Computed values

PBE0-D3(BJ)/SMD//B3LYP-D4 with no outer waters and a literature proton hydration energy gives the aqueous equilibrium [Zr(OH)4(H2O)2] + H3P2O7⁻ + H⁺ ⇌ [Zr(P2O7)(H2O)6] (ligand, in any protonation state: pyrophosphate) (remark: not checked against measurements, and ωB97M-V/SMD's mean absolute error on binding constants is 9.3 log units) a log10 of the equilibrium constant at 25 °C of 17.0. r2SCAN-D4/SMD//B3LYP-D4 with 12 explicit outer waters predicts that the aqueous equilibrium [Mo(OH)4(H2O)2] + C6H6O2 ⇌ [Mo(C6H4O2)(OH)2(H2O)2] + 2 H2O (ligand, in any protonation state: catecholate) (remark: not checked against measurements, and ωB97M-V/SMD's mean absolute error on binding constants is 2.5 log units) has a log10 of the equilibrium constant at 25 °C of 7.6. PBE0-D3(BJ)/SMD//B3LYP-D4 with 12 explicit outer waters predicts that ligand exchange between [Ge(C₂H₃O₂)(OH)₅]²⁻ and C₂H₄O₂ in water (yielding [Ge(C₂H₃O₂)₂(OH)₄]²⁻ + H₂O) (ligand, in any protonation state: acetate) (remark: not checked against measurements, and ωB97M-V/SMD's mean absolute error on binding constants is 2.5 log units) has a log10 of the equilibrium constant at 25 °C of 1.5. r2SCAN-D4/SMD//B3LYP-D4 with 12 explicit outer waters predicts that the aqueous-phase complexation reaction Mo(OH)₄(H₂O)₂ + C₂H₂O₄ ⇌ Mo(C₂O₄)(OH)₂(H₂O)₂ + 2 H₂O (ligand, in any protonation state: oxalate) (remark: not checked against measurements, and ωB97M-V/SMD's mean absolute error on binding constants is 2.5 log units) has a log10 of the equilibrium constant at 25 °C of 10.6. ωB97M-V/SMD//B3LYP-D4 with 12 explicit outer waters gives ligand exchange between [TiO(OH)₄]²⁻ and C₆H₆O₃ in water (yielding [TiO(C₆H₅O₃)(OH)₃]²⁻ + H₂O) (ligand, in any protonation state: maltolate) (remark: not checked against measurements, and ωB97M-V/SMD's mean absolute error on binding constants is 2.5 log units) a log10 of the equilibrium constant at 25 °C of 5.9 and a standard Gibbs energy of reaction at 25 °C of -33.7 kJ/mol. r2SCAN-D4/SMD//B3LYP-D4 with no outer waters and a literature proton hydration energy predicts that the reaction [Ru(OH)₄(H₂O)₂] + HSO₄⁻ + H⁺ ⇌ [RuO(SO₄)(H₂O)₄] + H₂O in aqueous solution (ligand, in any protonation state: sulfate) (remark: not checked against measurements, and ωB97M-V/SMD's mean absolute error on binding constants is 9.3 log units) has a log10 of the equilibrium constant at 25 °C of 6.3. ωB97M-V/SMD//B3LYP-D4 with no outer waters predicts that the complexation of aqueous [NbO(C₂H₄NO₂)(OH)₂(H₂O)] by C₂H₅NO₂ to form [NbO(C₂H₄NO₂)(C₂H₅NO₂)(OH)₂] with loss of H₂O (ligand, in any protonation state: glycinate) (remark: not checked against measurements, and ωB97M-V/SMD's mean absolute error on binding constants is 9.3 log units) has a log10 of the equilibrium constant at 25 °C of 1.0 and a standard Gibbs energy of reaction at 25 °C of -5.5 kJ/mol. ωB97M-V/C-PCM//B3LYP-D4 with no outer waters gives the aqueous equilibrium [TeO(OH)2(H2O)] + C2H5NO2 ⇌ [TeO(C2H5NO2)(OH)2] + H2O (ligand, in any protonation state: glycinate) (remark: not checked against measurements, and ωB97M-V/SMD's mean absolute error on binding constants is 9.3 log units) a log10 of the equilibrium constant at 25 °C of 4.6. DLPNO-CCSD(T)/CBS//B3LYP-D4 plus ωB97M-V/SMD solvation with no outer waters predicts that the aqueous equilibrium [Sn(C2O4)(OH)2(H2O)2] + C2H2O4 ⇌ [Sn(C2O4)2(H2O)2] + 2 H2O (ligand, in any protonation state: oxalate) (remark: not checked against measurements, and ωB97M-V/SMD's mean absolute error on binding constants is 9.3 log units) has a log10 of the equilibrium constant at 25 °C of 3.1. PBE0-D3(BJ)/SMD//B3LYP-D4 with 12 explicit outer waters predicts that the reaction [Ge(OH)₅]⁻ + C₉H₇NO ⇌ [Ge(C₉H₆NO)(OH)₄]⁻ + H₂O in aqueous solution (ligand, in any protonation state: 8-hydroxyquinolinate) (remark: not checked against measurements, and ωB97M-V/SMD's mean absolute error on binding constants is 2.5 log units) has a log10 of the equilibrium constant at 25 °C of 6.8. ωB97M-V/SMD//B3LYP-D4 with no outer waters predicts that ligand exchange between [Hf(OH)₆]²⁻ and C₂H₆O₂ in water (yielding [Hf(C₂H₅O₂)(OH)₅]²⁻ + H₂O) (ligand, in any protonation state: ethylene glycol) (remark: not checked against measurements, and ωB97M-V/SMD's mean absolute error on binding constants is 9.3 log units) has a log10 of the equilibrium constant at 25 °C of 0.8 and a standard Gibbs energy of reaction at 25 °C of -4.4 kJ/mol. ωB97M-V/C-PCM//B3LYP-D4 with no outer waters gives the complexation of aqueous [Mo(OH)₄(H₂O)₂] by H₃PO₄ to form [MoO(HPO₄)(H₂O)₄] with loss of H₂O (ligand, in any protonation state: phosphate) (remark: not checked against measurements, and ωB97M-V/SMD's mean absolute error on binding constants is 9.3 log units) a log10 of the equilibrium constant at 25 °C of 7.3. ωB97M-V/SMD//B3LYP-D4 with 12 explicit outer waters predicts that the complexation of aqueous [Sn(H₃SiO₄)(OH)₃(H₂O)₂] by H₄SiO₄ to form [Sn(H₃SiO₄)₂(OH)₂(H₂O)₂] with loss of H₂O (ligand, in any protonation state: silicate) (remark: not checked against measurements, and ωB97M-V/SMD's mean absolute error on binding constants is 2.5 log units) has a log10 of the equilibrium constant at 25 °C of 3.2 and a standard Gibbs energy of reaction at 25 °C of -18.5 kJ/mol. ωB97M-V/C-PCM//B3LYP-D4 with no outer waters predicts that the aqueous equilibrium [Ge(C3H2O4)(OH)3(H2O)]⁻ + C3H4O4 ⇌ [Ge(C3H2O4)2(OH)(H2O)]⁻ + 2 H2O (ligand, in any protonation state: malonate) (remark: not checked against measurements, and ωB97M-V/SMD's mean absolute error on binding constants is 9.3 log units) has a log10 of the equilibrium constant at 25 °C of 5.8. LC-ωPBE-D3(BJ)/SMD//B3LYP-D4 with no outer waters predicts that the aqueous equilibrium [Hf(OH)4(H2O)2] + C4H4O4 + H2O ⇌ [Hf(C4H2O4)(OH)2(H2O)5] (ligand, in any protonation state: maleate) (remark: not checked against measurements, and ωB97M-V/SMD's mean absolute error on binding constants is 9.3 log units) has a log10 of the equilibrium constant at 25 °C of 2.0. LC-ωPBE-D3(BJ)/SMD//B3LYP-D4 with no outer waters gives the aqueous equilibrium [Mo(OH)4(H2O)2] + C2H4O2 ⇌ [Mo(C2H3O2)(OH)3(H2O)2] + H2O (ligand, in any protonation state: acetate) (remark: not checked against measurements, and ωB97M-V/SMD's mean absolute error on binding constants is 9.3 log units) a log10 of the equilibrium constant at 25 °C of 5.7. ωB97M-V/C-PCM//B3LYP-D4 with no outer waters predicts that the ligand exchange [VO₂(H₃PO₄)(H₂O)₃]⁺ + H₃PO₄ → [VO(H₂PO₄)(H₃PO₄)(OH)(H₂O)₂]⁺ + H₂O in water (ligand, in any protonation state: phosphate) (remark: not checked against measurements, and ωB97M-V/SMD's mean absolute error on binding constants is 9.3 log units) has a log10 of the equilibrium constant at 25 °C of 5.4. r2SCAN-D4/SMD//B3LYP-D4 with 12 explicit outer waters predicts that the aqueous equilibrium [WO2(C3H2O4)(OH)(H2O)]⁻ + C3H4O4 ⇌ [WO2(C3H3O4)2(OH)]⁻ + H2O (ligand, in any protonation state: malonate) (remark: not checked against measurements, and ωB97M-V/SMD's mean absolute error on binding constants is 2.5 log units) has a log10 of the equilibrium constant at 25 °C of -4.7. ωB97M-V/SMD//B3LYP-D4 with 12 explicit outer waters plus a DLPNO-CCSD(T) correction found without them gives aqueous [Ge(OH)₅]⁻ + C₂H₅NO₂ ⇌ [Ge(C₂H₃NO₂)(OH)₃]⁻ + 2 H₂O (ligand, in any protonation state: acetohydroxamate) (remark: not checked against measurements, and ωB97M-V/SMD's mean absolute error on binding constants is 2.5 log units) a log10 of the equilibrium constant at 25 °C of 8.2. r2SCAN-D4/SMD//B3LYP-D4 with 12 explicit outer waters gives the aqueous-phase complexation reaction Ti(OH)₄(H₂O)₂ + C₆H₁₅NO₃ ⇌ Ti(C₆H₁₃NO₃)(OH)₂ + 4 H₂O (ligand, in any protonation state: triethanolamine) (remark: not checked against measurements, and ωB97M-V/SMD's mean absolute error on binding constants is 2.5 log units) a log10 of the equilibrium constant at 25 °C of 11.8. LC-ωPBE-D3(BJ)/SMD//B3LYP-D4 with no outer waters gives the aqueous-phase complexation reaction TaO(OH)₃(H₂O)₂ + C₇H₆O₃ ⇌ Ta(C₇H₄O₃)(OH)₃(H₂O) + 2 H₂O (ligand, in any protonation state: salicylate) (remark: not checked against measurements, and ωB97M-V/SMD's mean absolute error on binding constants is 9.3 log units) a log10 of the equilibrium constant at 25 °C of 9.5. ωB97M-V/SMD//B3LYP-D4 with no outer waters gives the aqueous equilibrium [VO(OH)3] + C6H8O7 ⇌ [VO(C6H6O7)(OH)(H2O)] + H2O (ligand, in any protonation state: citrate) (remark: not checked against measurements, and ωB97M-V/SMD's mean absolute error on binding constants is 9.3 log units) a log10 of the equilibrium constant at 25 °C of 0.1 and a standard Gibbs energy of reaction at 25 °C of -0.8 kJ/mol. r2SCAN-D4/SMD//B3LYP-D4 with no outer waters predicts that the aqueous equilibrium [WO2(C2HO4)(C2O4)(OH)]²⁻ + C2H2O4 ⇌ [WO(C2O4)3]²⁻ + 2 H2O (ligand, in any protonation state: oxalate) (remark: not checked against measurements, and ωB97M-V/SMD's mean absolute error on binding constants is 9.3 log units) has a log10 of the equilibrium constant at 25 °C of 1.9. ωB97M-V/SMD//B3LYP-D4 with 12 explicit outer waters predicts that aqueous [TeO(C₂H₄NO₂)(OH)₄]⁻ + C₂H₅NO₂ ⇌ [TeO₂(C₂H₄NO₂)₂(OH)]⁻ + 2 H₂O (ligand, in any protonation state: glycinate) (remark: not checked against measurements, and ωB97M-V/SMD's mean absolute error on binding constants is 2.5 log units) has a log10 of the equilibrium constant at 25 °C of -7.2 and a standard Gibbs energy of reaction at 25 °C of 41.4 kJ/mol.